compound & symmetry & method & remark & mixing energy relative to SrCd$_{2}$Sb$_{2}$ and CaCd$_{2}$Sb$_{2}$ in the P$\bar{3}$m1 structure [meV/atom] \\
\hline
SrCaCd4Sb4 & P-3m1 & PET-MAD-S 1.6 (machine-learned potential) & doubtful: the cell and its end members may not have kept one structure & 0.923 \\